First-principles data

crystal & space group & functional & transverse speed of sound in a polycrystal [km/s] & elastic Debye temperature [K] \\
\hline
Ni$_{3}$Se$_{4}$V & No. 44 & PET-OMat-S (machine-learned potential) & 1.521 & 189.0 \\